| Crystal | Symmetry | Case | Functional | Result |
|---|---|---|---|---|
| As2Se3 | C2/m | -1.5% [010] uniaxial strain, lateral dimensions fixed | MACE-MPA-0+D3(BJ) (machine-learned potential) | energy relative to the unstrained cell 1.448 meV/atom; uniaxial stress, positive in tension -1.306 GPa |
| magnesite (MgCO3) | - | -4.5% [1-100] uniaxial strain, lateral dimensions fixed | DFT (r2SCAN) | energy relative to the unstrained cell 18.78 meV/atom; uniaxial stress, positive in tension -14.52 GPa |
| CuHg2GaSe4 | I-4 | +2.25% shear strain between [110] and [001] | DFT (PBEsol) | energy relative to the unstrained cell 1.130 meV/atom; shear stress 0.654 GPa |
| ordered Sn0.5Ge0.5 | P-6m2 | +0.75% [0001] uniaxial strain | PET-OMat-S (machine-learned potential) | energy relative to the unstrained cell 0.542 meV/atom; uniaxial stress, positive in tension 0.737 GPa |
| Sn3S2Se4 | P3m1 | +0.5% [0001] uniaxial strain | SevenNet-l3i5+D3(BJ) (machine-learned potential) | energy relative to the unstrained cell 0.042 meV/atom; uniaxial stress, positive in tension 0.106 GPa |
| InAl7N5AsP2 | Pm | +2% uniaxial strain along [010] | DFT (PBEsol) | energy relative to the unstrained cell 2.477 meV/atom; uniaxial stress, positive in tension 2.996 GPa |
| GaInBP3 | P3m1 | -1% [0001] uniaxial strain | AM05 | energy relative to the unstrained cell 1.138 meV/atom; uniaxial stress, positive in tension -1.923 GPa |
| ordered Al2S2Te0.5Se0.5 | Cm | -1.5% biaxial strain parallel to (100) | r2SCAN+D3(BJ) | energy relative to the unstrained cell 5.055 meV/atom; mean in-plane stress, positive in tension -2.420 GPa |
| MgIn2GeN4 | I-42m | -0.5% biaxial strain in the (100) plane | MS1 | energy relative to the unstrained cell 0.573 meV/atom; mean in-plane stress, positive in tension -0.993 GPa |
| CuRb2Cs3Sb2 | R-3m | shear strain of +1.5% between the [0001] and [11-20] directions | rev-vdW-DF2 | energy relative to the unstrained cell 0.130 meV/atom; shear stress 0.064 GPa |
| HfZr2TiO8 | P-42m | +1% biaxial strain in the (100) plane, other dimensions held | DFT (r2SCAN) | energy relative to the unstrained cell 3.632 meV/atom; mean in-plane stress, positive in tension 5.227 GPa |
| ordered Mg0.4Cd0.2Zn0.4O | R-3m | +1.5% [1-100] uniaxial strain, lateral dimensions fixed | DFT (r2SCAN) | energy relative to the unstrained cell 1.883 meV/atom; uniaxial stress, positive in tension 4.138 GPa |